Computed values

As measured, VO (face-centred cubic, Fm-3m) has a formation enthalpy of -431.8 kJ/mol, or -2.238 eV/atom (298 K). We ran HSE06 hybrid DFT on orthorhombic VO in Pbcm, orthorhombic and found that its E_f is -2.47 eV/atom.
We ran r2SCAN meta-GGA on monoclinic SrCuS2O6 in P21, monoclinic and found that its E_f is -1.80 eV/atom.